[ωB97M(2)//PBE0-D3(BJ)] gas-phase reaction Rh(Me-amd)(CO)2 + NH3 → Rh(NH2)(CO)2 + HMe-amd, Me-amd: N,N'-dimethylacetamidinato (remark: not checked against measurements): reaction enthalpy at 298 K = 142.7 kJ/mol
[r²SCAN with HSE06 band edges] tetragonal zirconium(IV) oxide, substitutional strontium impurity at the zirconium site, with the pure elements as reservoirs (remark: not checked against measurements): formation energy with Fermi level in mid gap = 4.11 eV, most stable charge with Fermi level in mid gap = -2 e
[rev-vdW-DF2//r²SCAN+rVV10] non-crystalline Si3N4 with 4.3 surface NH2 and 4.3 surface NH per square nanometer, bis(cyclopentadienyl)ruthenium adsorbed on a full inhibitor layer of acetic acid (bound by AcOH + NH2* → C2H3O2* + NH3; 4.3 per nm²), less one molecule per cell,, 1.16 nm² cell (remark: not checked against measurements; one patch of a glass that a learned potential made; the slab has a lower form): molecular adsorption energy (negative if bound) = -0.68 eV
[r²SCAN+rVV10] bare Ru(0001) surface, reaction Ta(NMe2)5 → C10H29N5Ta* + H* (by C-H scission; Ta(NMe2)5 = pentakis(dimethylamido)tantalum) at a full inhibitor layer of acetylacetone (enol) (bound by Hacac → C5H7O2* + ½ H2; 2.5 per nm²), 1.57 nm² cell: Bader charge of the reacting Ru atom at the transition state = 0.05 e, Bader charge of the reacting C atom at the transition state = 0.60 e, Bader charge of the reacting H atom at the transition state = -0.17 e
[HSE06-D3//r²SCAN+rVV10] O2 adsorbed on Ge(100)-(2×1), with one OH and one H on each dimer, and every OH on the same side of the row, coverage 0.78 per nm², intact (remark: not checked against measurements; at best metastable, as a reacted form is lower in r2SCAN+rVV10; a bond of the surface opens): adsorption energy (negative if bound) = -0.36 eV
[DD-PBE0 on HSE06 geometries] monoclinic hafnium(IV) oxide (space group P21/c, no. 14), substitutional nickel impurity at the hafnium site, charge -2, spin 1, about C1 symmetry, nucleus: O with 3 Hf at 2.08 to 2.20 Å and 1 Ni at 2.30 Å, 2.3 Å from the atom with the most spin: isotropic ¹⁷O hyperfine coupling a = -9.90 MHz, axial ¹⁷O hyperfine coupling b (A∥ = a + 2b) = -2.89 MHz, quadrupole coupling eQVzz/h of ¹⁷O = 0.42 MHz, net spin on the atom (in its Voronoi cell) = 0.025 electrons
[HSE06 on r²SCAN geometries] a-GaZnO (Ga:Zn = 1:1), O atom (bonded to 1 Ga and 3 Zn; to 1 Ga and 2 Zn without the defect; 3.81 Å from the defect) at an O vacancy holding one H (charge -1; as H on metal; the missing O was bonded to 2 Ga and 2 Zn; nearest metals Ga at 1.3 Å, Zn at 1.8 Å, Zn at 2.1 Å, Zn at 3.2 Å and Zn at 3.4 Å) (remark: such values missed their lab check; a learned potential made the glass; metals trap two of the electrons, and in HSE06 such forms are almost never as stable as charge +1): quadrupole coupling C_Q of ¹⁷O = 2.23 MHz
[transition-state theory on HSE06-D3(BJ)//r²SCAN+rVV10] methylated amorphous SiO2 (a model of SiOCH), with 2.8 Si-CH3 and 1.4 OH per nm², NH3 adsorbed on a full inhibitor layer of bis(dimethylamino)dimethylsilane (bound by SiMe2(NMe2)2 + H* → SiC4H12N* + C2H7N; 0.7 per nm²), 1.45 nm² cell, gas at 10 Pa (remark: r2SCAN+rVV10 missed its lab check on layers' densities and losses; one patch of a glass that a learned potential made; the slab may have a lower form): log10 of the equilibrium fractional coverage by the intact molecule, ignoring reactions (250 °C) = -6.9